Calculations on N3WY (space group Ama2) (temperature: 300) with self-consistent phonons (a learned potential corrected by PBEsol, on DFT's structure as the potential relaxed it when warm) yield a static ω_min in the superlattice (300 K, SCPH, PBEsol-corrected MLIP) of 65 cm⁻¹, a static SCPH frequency of the lowest cell-doubling mode at 300 K with a PBEsol-corrected potential of 65 cm⁻¹, a lowest static ω_opt(Γ) (SCPH, 300 K, PBEsol-corrected potential) of 101 cm⁻¹, a degree of anharmonicity at 300 K from SCPH with a PBEsol-corrected machine-learning potential of 0.19, an average atomic volume at 300 K calculated within SCPH on a PBEsol-corrected potential of 11.82 Å³/atom and a phonon free energy F_ph (300 K, SCPH, PBEsol-corrected machine-learning force field) of 46.7 meV atom⁻¹.